When a surface Ta atom (bonded to 6 N; 4.1 Å below the surface's top heavy atom; one of 12 alike) of θ-TaN(0001), with a full layer of NH in the places of the next N is calculated with r2SCAN on r2SCAN+rVV10 geometries (remark: an idealized termination), the Ta Bader charge (ground state) is 1.64 e and the QTAIM charge of Ta in the presence of the core hole, including the hole's charge is 1.10 e.

We ran transition-state theory on ωB97M-V//PBE0-D3(BJ) on the gas-phase reaction Si(NHiPr)(OMe)3 → Si(NH2)(OMe)3 + propene (remark: not checked against measurements) and found that its log10[k∞(200 °C)/s⁻¹] is -20.3, its log10[k∞(300 °C)/s⁻¹] is -14.5 and its log10[k∞(400 °C)/s⁻¹] is -10.3.

When the (O(i)–O(i)) defect complex in α-Al2O3 [R-3c] (charge +1, spin 1/2, about C1 symmetry, nucleus: O with 1 O at 1.33 Å and 1 Al at 1.77 Å, part of the defect and with the most spin) is calculated with DD-PBE0 on HSE06 geometries, the isotropic ¹⁷O HFCC is -53.4 MHz, the uniaxial hyperfine constant b of the oxygen-17 nucleus (A∥ = a + 2b) is -107 MHz, the nuclear quadrupole coupling constant of ¹⁷O is 15.2 MHz and the Voronoi atomic spin population ρ is 0.574 electrons.

We ran RPBE on rescaled rev-vdW-DF2 geometries on one silicon atom incorporated on the ruthenium sublattice of RuAl at 1.3 Å below the aluminum-terminated (100) face (remark: the same calculation in rev-vdW-DF2 missed its lab check on pure metals) and found that its substitution energy E_sub (Si on the Ru site, elemental solid reference states) is 1.46 eV and its segregation energy relative to the equivalent site 4.3 Å below the surface (negative if this site is favored) is 0.74 eV.

We ran rev-vdW-DF2 on the reaction CH2NH* → CH2* + NH* on Al/Ni-terminated NiAl(110) (remark: this method missed its lab check) and found that its barrier height from the adsorbed reactant to the transition state is 1.02 eV and its apparent activation barrier, referenced to the gas-phase reactant is -0.17 eV.

We ran r2SCAN-D4//ωB97X-D3(BJ) on gaseous GeH(NMe2)2 (name: bis(dimethylamido)hydridogermanium) (remark: not checked against measurements) and found that its IE_v is 6.50 eV, its adiabatic ionisation energy is 5.96 eV, its EA_v is 0.61 eV, its adiabatic electron affinity EA_ad is 1.52 eV and its vertical detachment energy (VDE) of the anion is 2.19 eV.

We ran RPBE on r2SCAN+rVV10 geometries on a shorted capacitor of polar (Pca21) Hf0.5Zr0.5O2 (111) between N-ended WN(0001) electrodes (6 cation planes thick, ordered alloy, NiAs-type WN strained to fit the film, abrupt single-domain model, polarization counted from cubic fluorite) (remark: the same calculation in HSE06 missed its lab check; an electrode reconstructed) and found that its electron Schottky barrier height with polarization pointing away from the interface is 1.55 eV, its n-type SBH (polarization into the interface) is 2.12 eV, its hole barrier Φ_h at the interface with negative bound polarization charge is 2.58 eV and its p-type SBH (polarization into the interface) is 2.02 eV.

We ran transition-state theory on r2SCAN+rVV10 on Mo(CO)6 adsorbed on a full inhibitor layer of acetic acid (bound by AcOH → C2H3O2* + ½ H2; 7.4 per nm²) on pristine W(110) (in-plane cell area 1.48 nm², pressure of the gas 10 Pa) (remark: not checked against measurements; with estimated vibrations) and found that its log10 θ_eq of the intact molecule at 250 °C, neglecting reactions is -9.6.